Simulation summary

| Formula | Space group | Case | Theory | Remark | Result |
|---|---|---|---|---|---|
| fluorinated bixbyite In2O3(111), with 3.4 F per nm² | - | reaction In* + 3 F* + iPrOH(g) → In vacancy + InF2(OiPr)(g) + HF(g) at a top In atom (originally bonded to 3 O and 3 F), 1.78 nm² cell | rev-vdW-DF2//r2SCAN+rVV10 | r2SCAN+rVV10 missed its lab check on which materials etch | overall reaction energy per atom removed 5.65 eV |
| yttrium aluminum garnet (Y3Al5O12) | - | interstitial Pd atom (Pd_{i}) | HSE06 | a lower state may be missing; a further charge may be stable; the carriers may be the host's own; a charge may not be stable; this method missed its lab check | highest stable charge 4 e |
| hydroxylated (010) surface of β-Ga2O3 with OH densities of 5.8 nm⁻² (terminal) and 5.8 nm⁻² (bridging) | - | Cl atom (in Cl5Si2; bonded to Si; one of 4 alike) of the adsorbed product of the step O-H* + Si2Cl6 → O-Si(SiCl3)Cl2* + HCl (SiCl3 = trichlorosilyl), at a coverage of 0.73/nm² | r2SCAN ΔSCF on r2SCAN+rVV10 geometries | not checked against measurements; the product may have lower forms | core-level Cl 2p3/2 binding-energy shift (relative to Cl bonded to Si in gaseous Si2Cl6) -1.47 eV; initial-state part of the Cl 2p3/2 shift (relative to Cl bonded to Si in gaseous Si2Cl6) -0.73 eV; final-state (screening) part of the Cl 2p3/2 shift (relative to Cl bonded to Si in gaseous Si2Cl6) -0.74 eV |
| bare Si(100)-p(2×2) surface with asymmetric dimers | - | one impact of a neutral 50 eV Xe atom, launched straight down at a 0 K slab, toward a spot 0.1 Å from the highest Si atom, on a line 0.10 Å from a top Si and 1.82 Å from another Si 1.4 Å below the top | r2SCAN molecular dynamics | one trajectory, not a mean | closest approach of the projectile to any Si atom 1.83 Å; greatest recoil energy of any of the slab's Si atoms 22.61 eV |
| rock-salt magnesia | - | Zn substitutional on Mg (ZnMg), charge +1, spin 1/2, about D2h symmetry, nucleus: Mg with 6 O at 2.07 to 2.13 Å, 2.13 Å from the atom with the most spin, mean of 4 alike | HSE06 | the isotropic part lacks core polarization | principal ²⁵Mg hyperfine value (smallest in size) 0.97 MHz; principal ²⁵Mg hyperfine value (middle in size) 1.10 MHz; principal ²⁵Mg hyperfine value (largest in size) 1.24 MHz |
| unsupported 6-cation-layer slab model of the rutile (P42/mnm) TiO2 (110) surface | - | bare 2×1 supercell of 38 Å² with 1 Ce substituting for Ti, dopants at mid-film | one-shot HSE06 on r2SCAN+rVV10 orbitals and geometries | not checked against measurements; the k-mesh can miss a band edge | ionisation energy (face with the higher vacuum level) 8.46 eV; ionisation energy (face with the lower vacuum level) 8.03 eV |
| a rearranged form of bare β-Si3N4(0001), after replacing 2.0 N per nm² by 3 Br each | - | 1.50 nm² cell | r2SCAN+rVV10 | a rebuilt layer, which a real surface needn't reach | mean Bader charge before the modification (surface Si bonded to 1 Br of the added atoms) 3.09 e; mean Bader charge after the modification (surface Si bonded to 1 Br of the added atoms) 3.11 e; mean length of the intact back bonds to N before the modification (surface Si bonded to 1 Br of the added atoms) 1.771 Å; mean length of the intact back bonds to N after the modification (surface Si bonded to 1 Br of the added atoms) 1.732 Å |
| adsorbate-free Ir(111) surface | - | ordered monolayer of the phosphonic acid C8H19O3P (R-PO(OH)2 → RPO3* + H2, R = octyl), 5.24 molecules per square nanometre, with 1 in the computational cell | BEEF-vdW on rev-vdW-DF2 geometries | this kind of calculation missed its lab check; such changes were mostly too negative | change in work function on coating -1.83 eV |
| aluminum nitride (AlN) | P6_3mc, No. 186 | ordered alloy with tellurium at a site fraction x = 1/8 on the nitrogen sublattice, WZ structure, P3m1 Al8N7Te cell, charge state q = 0, tension ∥ [0001], other σij = 0 | r²SCAN | not checked against measurements; the structure may change to another form before the highest stress; earlier instabilities weren't tested | engineering tensile strain at the peak stress 19.6 %; change in the ideal tensile strength from the pure host's -42.1 % |
| wurtzite indium(III) nitride | - | interstitial Fe atom (Fe_{i}), charge state +2, 4 unpaired electrons, free-carrier scattering neglected, defect concentration 1 × 10²⁰ cm⁻³, directionally averaged | HSE06 (partly with r2SCAN force constants) + T-matrix and Boltzmann transport | the same calculation in r2SCAN missed its lab check on dopants that give free carriers; the defect's scattering is probably a little low; leaves out scattering by the defect's spin or reorientation | lattice thermal conductivity at 200 K 80.8 W/(m K); lattice thermal conductivity at 400 K 43.5 W/(m K); lattice thermal conductivity at 600 K 30.9 W/(m K) |
| OH-terminated α-cristobalite SiO2(101) with 4.9 OH nm⁻² as single silanols | - | reaction O-SiMeCl2* + NH3 → O-SiMeCl(NH2)* + HCl (co-reactant's ligand exchange; following O-H* + SiMeCl3 → O-SiMeCl2* + HCl; the grafted Si is bonded to one O of the surface), slab area 1.63 nm² per cell | HSE06-D3(BJ)//r2SCAN+rVV10 with a CCSD(T) cluster correction | r2SCAN+rVV10 missed its lab check on barriers | activation barrier (largest rise from a minimum to a saddle) 0.79 eV; transition-state energy (relative to the separated reactants) 0.14 eV; reverse barrier (from an intermediate) 0.46 eV; overall barrier (largest rise from any state to a later one, desorption included) 0.81 eV |
| amorphous ternary oxide containing indium and gallium in a mole ratio of 2 to 1 | - | In atom (bonded to 6 O at 2.06 to 2.46 Å), undefected host, quenched structure no. 7 | r²SCAN | such values missed their lab check, which had only other elements; a learned potential made the glass; the sign means little, as η is near 1 | quadrupole coupling C_Q of ¹¹⁵In -211 MHz; field-gradient asymmetry η 0.91 |
| NiSi2 | Fm-3m | Ta on Si's site | optB86b-vdW on r2SCAN geometries | not checked against measurements | solution energy (against bulk Ta and bulk Si) 0.75 eV |
| diamond-cubic germanium | Fd-3m, No. 227 | F–S complex (F_{i}–S_{Ge}), spin magnetic moments of 1 and 0 μB in charge states 0 and -1, respectively | DD-r2SCAN | one charge is never the lowest (negative U); it has rearranged away from the named sites | mass-weighted displacement ΔQ between the charge states (0/-1) 6.61 amu^½ Å; largest displacement of an atom between the charge states (0/-1) 0.81 Å |
| one additional C atom incorporated in an amorphous Ru37Ta37N26 matrix | - | mean across simulation boxes, uncorrected for zero-point motion | RPBE on rescaled r2SCAN geometries | not checked against measurements; a cell of the glass isn't fully settled; a learned potential made the glass | solution energy at the most stable site (per atom, from diamond) -0.36 eV |
| In-doped polar orthorhombic ZrO2 (Pca2₁) with In on 6.25% of cation sites and charge-compensating vacancies on 1.56% of O sites | - | (001) layer, -2% biaxial strain, one quasi-random Zr30In2O63 structure, lowest polarization-inversion path found with no constraint on the path, 32 formula units | r2SCAN+rVV10 | not checked against measurements | switching barrier 28.1 meV per formula unit |
| amorphous form of InGaZnO4 | - | O atom (bonded to 1 In, 1 Ga and 2 Zn; 2.37 Å from the defect) at an O vacancy holding one H (charge -1; as H on metal; the missing O was bonded to 2 In and 1 Zn; nearest metals In at 1.8 Å, In at 1.9 Å, Zn at 2.2 Å, Ga at 2.8 Å and Ga at 3.0 Å) | r²SCAN | not checked against measurements; a learned potential made the glass; the structure isn't a minimum in HSE06; it may ionize in a larger cell; metals trap two of the electrons, and in HSE06 such forms are almost never as stable as charge +1; without the cell's charged background, about 0.2 eV higher per unit of positive charge; with the core hole its sign may differ | initial-state O 1s binding-energy shift (relative to its element's mean in the defect-free film) 0.33 eV; initial-state O 1s binding-energy shift (relative to the same atom without the defect) 0.32 eV |
| gas-phase ion-pair formation e⁻ + LaCp2Br → LaCp2⁺ + Br⁻ + e⁻ | - | - | PBE0-D3(BJ)//ωB97X-D3(BJ) | not checked against measurements | thermochemical threshold energy at 0 K 6.07 eV |
| amorphous InGaZnO_x (In/Ga/Zn molar ratio 1/2/1) | - | Ga atom (bonded to 4 O; 3.47 Å from the defect) at an O vacancy holding one H (charge -1; as H on metal; the missing O was bonded to 1 In and 2 Ga; nearest metals Ga at 1.7 Å, Ga at 2.1 Å, Ga at 2.5 Å, In at 3.2 Å and In at 3.4 Å) | HSE06 on r2SCAN geometries | such values missed their lab check; a learned potential made the glass; metals trap two of the electrons, and in HSE06 such forms are almost never as stable as charge +1; includes a lasting rearrangement of the glass | quadrupole coupling C_Q of ⁷¹Ga 18.2 MHz |
| gaseous SnMe2Et | - | name: ethyldimethyltin | binary-encounter-Bethe (BEB) theory on G0W0 levels//ωB97X-D3(BJ) | not checked against measurements | total electron-impact ionization cross section at 8 eV 0.109 Å²; total electron-impact ionization cross section at 10 eV 0.571 Å²; total electron-impact ionization cross section at 12 eV 1.52 Å²; total electron-impact ionization cross section at 15 eV 3.47 Å²; total electron-impact ionization cross section at 20 eV 7.73 Å²; total electron-impact ionization cross section at 30 eV 13.3 Å² |
| additional bismuth atom in the amorphous Ta50N32O18 matrix | - | relaxed from the largest voids, site-averaged | RPBE on r2SCAN geometries | the same calculation in r2SCAN missed its lab check; a learned potential made the glass; single hops understate the barrier to diffusion | barrier of the easiest single hop 2.05 eV; solution energy at the easiest hop's saddle (against bulk Bi) 4.57 eV |
| non-crystalline HfO2 carrying 6.7 OH per nm² of surface | - | Se atom (bonded to 2 H, and to Hf of the surface) of intact adsorbed H2Se, at a coverage of 0.84/nm² | HSE06 ΔSCF on r2SCAN+rVV10 geometries | its lab check passed, but had no case like this; one small patch, and a learned potential made the glass; its calibration, in a metal, may not carry over | core-level Se 3d5/2 binding energy (from the vacuum level of the adsorbate-free surface, calibrated to one measured line) 61.08 eV |
| O vacancy near the a-Al2O3/monolayer-MoS2 interface | - | interface 2, 3.8 Å into a-Al2O3, site CN = 3 (Al), εF at VBM of ML-MoS2, μ set by the O2 molecule | HISS | one site in one model; not converged with the cell's size; not checked against measurements | formation energy (charge +1) 4.11 eV |
| ZB indium(III) phosphide | - | Re substitutional on In (ReIn), spin magnetic moments of 1 and 0 μB in charge states +1 and 0, respectively | r²SCAN | such barriers missed their lab check, and real ones can be far lower | classical capture barrier from the configuration-coordinate curves (electron capture at charge +1) 0.82 eV; Marcus capture barrier (electron capture at charge +1) 0.92 eV; Marcus capture barrier (hole capture at charge 0) 0.24 eV |
| wurtzite gallium(III) nitride | P6_3mc, No. 186 | Zn–Mn complex (ZnGa–MnGa), charge +1, spin 1, about Cs symmetry, nucleus: Ga with 4 N at 1.90 to 2.04 Å, 3.22 Å from the atom with the most spin, mean of 2 alike | HSE06 | - | quadrupole coupling eQVzz/h of ⁶⁹Ga 28.3 MHz; field-gradient asymmetry η 0.46; net spin on the atom (in its Voronoi cell) 0.008 electrons; net s spin on the atom (in its PAW sphere) 0.003 electrons; net p spin on the atom (in its PAW sphere) 0.006 electrons; net d spin on the atom (in its PAW sphere) -0.001 electrons |
| amorphous ternary oxide containing gallium and zinc in a mole ratio of 5 to 1 | - | Zn atom (with a share of the trapped electrons; neighbours O at 2.02, 2.02 and 2.03 Å; nearest metal Ga at 2.43 Å; 2.66 Å from the defect) at interstitial H (charge -1; as a hydroxyl; nearest metals Ga at 2.3 Å, Ga at 2.4 Å, Ga at 2.6 Å, Zn at 2.7 Å and Ga at 3.1 Å) | r2SCAN ΔSCF | not checked against measurements; a learned potential made the glass; metals trap two of the electrons; without the cell's charged background, about 0.2 eV higher per unit of positive charge | core-level Zn 2p binding-energy shift (relative to its element's mean in the defect-free film) -0.32 eV |
| bare cubic TaN(100), distorted | - | C atom (bonded to N and 3 C; one of 2 alike) of intact adsorbed W(NtBu)2(NMe2)2, coverage 0.65 per nm² | r2SCAN on r2SCAN+rVV10 geometries | the thin slab distorts; the surface is metastable, as it has a lower form; at best metastable, as a reacted form is lower; a bond of the surface opens; the hole is probably overscreened in this small cell; a charge-transfer final state, so the main line may lie higher | Bader charge of C (with the core hole, counting its charge) -0.60 e; adsorbate's gain of Bader electrons with the core hole (which overstates the charge transfer) 0.71 |
| amorphous InGaZnO_x (In/Ga/Zn molar ratio 10/1/1) | - | O atom (bonded to 2 In and 1 Ga; 2.85 Å from the defect) at an O vacancy holding one H (charge +1; as H on metal; the missing O was bonded to 3 In and 1 Ga; nearest metals Ga at 1.9 Å, In at 2.3 Å, In at 2.5 Å, In at 2.8 Å and In at 3.5 Å) | r²SCAN | such values missed their lab check; a learned potential made the glass | quadrupole coupling C_Q of ¹⁷O 5.01 MHz; field-gradient asymmetry η 0.33 |
| amorphous ternary oxide containing indium and zinc in a mole ratio of 2 to 1 | - | O atom (bonded to 3 In and 1 Zn; 2.87 Å from the defect) at interstitial H (charge +1; as a hydroxyl; nearest metals Zn at 2.4 Å, Zn at 2.5 Å, Zn at 2.5 Å, In at 2.8 Å and Zn at 2.9 Å) | HSE06 on r2SCAN geometries | such values missed their lab check; a learned potential made the glass | quadrupole coupling C_Q of ¹⁷O -1.98 MHz |
| Sc(N(CH3)2)2 adsorbed on Sc/Si-terminated ScSi(010) (axes c < a < b) | - | - | r2SCAN+rVV10//rev-vdW-DF2 | the same calculation in rev-vdW-DF2 missed its lab check | formation energy (against Sc(s), CH4(g), NH3(g) and H2(g)) 1.30 eV |
| additional tin atom in the amorphous HfO2 matrix | - | total cell charge +3, mean over cells of the lowest-energy site | r²SCAN | this method missed its lab check; a learned potential made the glass | distance from Sn to its nearest atom 2.05 Å |
| hydroxylated hexagonal La2O3(0001) (10.0 OH nm⁻²) | - | reaction O-Ta(NtBu)(NEt2)2* + H2O → O-Ta(NtBu)(NEt2)(OH)* + HNEt2 (co-reactant's ligand exchange; following O-H* + Ta(NtBu)(NEt2)3 → O-Ta(NtBu)(NEt2)2* + HNEt2; the grafted Ta is bonded to one O and one OH of the surface), periodic surface cell, 1.20 nm² | ωB97M-V//r2SCAN+rVV10 | not checked against measurements | adsorption energy before reaction (negative if bound) -0.75 eV; reaction energy (from the separated reactants to the separated products) -0.35 eV; reaction energy (from the separated reactants to the separated products, at the best site found) -0.52 eV; reaction energy (from the separated reactants to the adsorbed products, before desorption) -0.93 eV; desorption energy of the gaseous product 0.57 eV |